Computed values

[MACE-MPA-0 (machine-learned potential)] ordered Mg0.25Cd0.25Zn0.5O in #44 (remark: doubtful: it relaxed to a cell whose proportions differ from the given one's by over 8%): compression modulus = 100 GPa
[MACE-MPA-0 (machine-learned potential)] In3PAsSb in #6: compression modulus = 50 GPa
[MACE-MPA-0 (machine-learned potential)] In6Sb5N in #157: compression modulus = 48 GPa
[MEAM (force field)] MnFeCo6 in #123: compression modulus = 200 GPa